{"formula": "α-germanium(II) selenide", "sg": "#62", "xc": "rev-vdW-DF2", "D_calc [g/cm^3]": 5.46, "energy above the convex hull of competing phases [meV per atom]": 12, "measured": "density = 5.6 g/cm³ (orthorhombic, 298 K)"}
{"formula": "BeAlF5", "sg": "I-4", "xc": "r2SCAN", "D_calc [g/cm^3]": 3.18, "energy above the convex hull of competing phases [meV per atom]": 21, "E_coh [eV per atom]": 5.38}
{"formula": "TaVMn", "sg": "Imma", "xc": "PBEsol", "D_calc [g/cm^3]": 11.63, "total density of states (TDOS) at E_F [per eV per atom]": 0.92}
{"formula": "intermetallic Pd₂Pb₁₅", "sg": "#87", "xc": "r2SCAN", "D_calc [g/cm^3]": 11.02, "energy above the convex hull of competing phases [meV per atom]": 43, "E_coh [eV per atom]": 3.02, "total density of states (TDOS) at E_F [per eV per atom]": 0.46}
{"formula": "monoclinic bismuth manganese trioxide", "sg": "#15", "xc": "r2SCAN+U+rVV10", "D_calc [g/cm^3]": 8.44, "measured": "BiMnO3 (perovskite): density = 8.43 g/cm³ (from unit-cell volume)"}
{"formula": "Fe₂N (diiron nitride)", "sg": "#58", "xc": "PBE", "D_calc [g/cm^3]": 7.38, "energy above the convex hull of competing phases [meV per atom]": 64, "E_coh [eV per atom]": 5.06, "total density of states (TDOS) at E_F [per eV per atom]": 0.81, "measured": "Fe2N (phase not stated): density = 7.08 g/cm³ (X-ray density)"}
{"formula": "SrMo₂O₄ (strontium molybdenum oxide)", "sg": "#11", "xc": "r2SCAN+U", "D_calc [g/cm^3]": 5.64, "energy above the convex hull of competing phases [meV per atom]": 29}
{"formula": "Tm4Ag7In5", "sg": "P-43m", "xc": "PBE", "D_calc [g/cm^3]": 9.73, "energy above the convex hull of competing phases [meV per atom]": 24, "total density of states (TDOS) at E_F [per eV per atom]": 0.27}
{"formula": "Hf4Co2In4Sn", "sg": "P2/m", "xc": "r2SCAN", "D_calc [g/cm^3]": 10.72, "energy above the convex hull of competing phases [meV per atom]": 15, "E_coh [eV per atom]": 4.68, "total density of states (TDOS) at E_F [per eV per atom]": 0.38}
{"formula": "ThIrI (thorium iridium iodide)", "sg": "#129", "xc": "r2SCAN+rVV10", "D_calc [g/cm^3]": 10.49, "energy above the convex hull of competing phases [meV per atom]": 80, "E_coh [eV per atom]": 6.23, "total density of states (TDOS) at E_F [per eV per atom]": 0.43}
{"formula": "InPaF6", "sg": "I4", "xc": "r2SCAN", "D_calc [g/cm^3]": 5.46, "energy above the convex hull of competing phases [meV per atom]": 32, "E_coh [eV per atom]": 5.27}
{"formula": "BaPrNi₂O₆ (barium praseodymium nickel oxide)", "sg": "#148", "xc": "r2SCAN", "D_calc [g/cm^3]": 6.81, "energy above the convex hull of competing phases [meV per atom]": 39}
{"formula": "FeF₃ (ferric fluoride)", "sg": "#140", "xc": "r2SCAN+U", "D_calc [g/cm^3]": 3.38, "measured": "FeF3 (R-3c): density = 3.52 g/cm³ (293 K)"}
{"formula": "ZrTi₃Sb₂ (zirconium titanium antimonide)", "sg": "#164", "xc": "r2SCAN", "D_calc [g/cm^3]": 6.89, "energy above the convex hull of competing phases [meV per atom]": 123, "E_coh [eV per atom]": 4.65, "total density of states (TDOS) at E_F [per eV per atom]": 0.86}
{"formula": "SrFe₂Si₂ (strontium iron silicide)", "sg": "#139", "xc": "PBE", "D_calc [g/cm^3]": 4.94, "E_coh [eV per atom]": 4.48, "total density of states (TDOS) at E_F [per eV per atom]": 0.62}
{"formula": "IIrTe", "sg": "#216", "xc": "r2SCAN+D4", "D_calc [g/cm^3]": 8.36, "energy above the convex hull of competing phases [meV per atom]": 33}
{"formula": "Ba₁₀BrCl₄N₅", "sg": "#166", "xc": "r2SCAN+rVV10", "D_calc [g/cm^3]": 5.01, "energy above the convex hull of competing phases [meV per atom]": 0, "E_coh [eV per atom]": 4.28}
{"formula": "Cs2PbCrCl6", "sg": "I4/m", "xc": "r2SCAN+rVV10", "D_calc [g/cm^3]": 4.09, "energy above the convex hull of competing phases [meV per atom]": 22, "E_coh [eV per atom]": 3.47}
{"formula": "La2Pd9Zn2Al6", "sg": "R-3m", "xc": "PBE", "D_calc [g/cm^3]": 7.75, "energy above the convex hull of competing phases [meV per atom]": 62, "E_coh [eV per atom]": 4.18, "total density of states (TDOS) at E_F [per eV per atom]": 0.44}
{"formula": "V₂F₅ (vanadium fluoride)", "sg": "#2", "xc": "r2SCAN+U", "D_calc [g/cm^3]": 3.86, "energy above the convex hull of competing phases [meV per atom]": 22}
{"formula": "Na2Te", "sg": "Fm-3m", "xc": "r2SCAN", "D_calc [g/cm^3]": 2.99, "energy above the convex hull of competing phases [meV per atom]": -217, "E_coh [eV per atom]": 2.60, "measured": "density = 2.9 g/cm³, cohesive energy = 2.52 eV per atom (heats of formation)"}
{"formula": "TlCuHfSe3", "sg": "Cmcm", "xc": "r2SCAN+rVV10", "D_calc [g/cm^3]": 8.15, "energy above the convex hull of competing phases [meV per atom]": -16, "E_coh [eV per atom]": 4.54}
{"formula": "FeKO₆Si₂", "sg": "#1", "xc": "r2SCAN+U", "D_calc [g/cm^3]": 2.53, "measured": "FeKO6Si2 (Fe-leucite, pseudo-isometric, I41/a): density = 2.59 g/cm³"}
{"formula": "UNpWB₆ (uranium neptunium tungsten boride)", "sg": "#183", "xc": "r2SCAN", "D_calc [g/cm^3]": 12.89, "energy above the convex hull of competing phases [meV per atom]": 59, "E_coh [eV per atom]": 6.62, "total density of states (TDOS) at E_F [per eV per atom]": 0.55}
{"formula": "BrCdS₂Sb", "sg": "#12", "xc": "r2SCAN+rVV10", "D_calc [g/cm^3]": 5.12, "energy above the convex hull of competing phases [meV per atom]": -19, "E_coh [eV per atom]": 3.00}
{"formula": "Cd₂MnS₃ (cadmium manganese sulfide)", "sg": "#8", "xc": "r2SCAN", "D_calc [g/cm^3]": 4.32, "energy above the convex hull of competing phases [meV per atom]": 13, "E_coh [eV per atom]": 3.27}
{"formula": "CuFe(CO3)2", "sg": "P-1", "xc": "r2SCAN", "D_calc [g/cm^3]": 4.20, "energy above the convex hull of competing phases [meV per atom]": 7, "E_coh [eV per atom]": 5.40, "total density of states (TDOS) at E_F [per eV per atom]": 0.27}
{"formula": "RbNbN2", "sg": "R-3m", "xc": "PBE", "D_calc [g/cm^3]": 5.80, "energy above the convex hull of competing phases [meV per atom]": 242, "E_coh [eV per atom]": 5.14}
{"formula": "Li₂ZnMnF₆ (lithium zinc manganese fluoride)", "sg": "#148", "xc": "r2SCAN+U", "D_calc [g/cm^3]": 3.70, "energy above the convex hull of competing phases [meV per atom]": 22}
{"formula": "CsCr₂Cl₆ (cesium chromium chloride)", "sg": "#8", "xc": "r2SCAN+U", "D_calc [g/cm^3]": 2.66, "energy above the convex hull of competing phases [meV per atom]": 31}
{"formula": "Li₉MoTc₇O₃₂ (lithium molybdenum technetium oxide)", "sg": "#38", "xc": "r2SCAN", "D_calc [g/cm^3]": 3.55, "energy above the convex hull of competing phases [meV per atom]": 21, "E_coh [eV per atom]": 5.00}
{"formula": "LiBe₃AlO₅ (lithium beryllium aluminum oxide)", "sg": "#186", "xc": "r2SCAN", "D_calc [g/cm^3]": 3.20, "energy above the convex hull of competing phases [meV per atom]": 19, "E_coh [eV per atom]": 6.03}